the dication [Hf(C6H5O)(OH)(H2O)6]²⁺ in water (dodecahedral, singlet, ligand bound by 1 phenolic O; ligand, in any protonation state: phenolate) was studied in B3LYP-D4/C-PCM with 12 explicit outer waters, where its average of the Hf–O(Ar) bond lengths equals 2.014 Å, its ⟨r(Hf–O_OH)⟩ equals 2.075 Å, its average Hf–O_w bond distance equals 2.311 Å, its number of hydrogen bonds accepted from the solute by outer-shell water molecules equals 11 and its total number of HBs accepted from the outer solvating waters equals 3.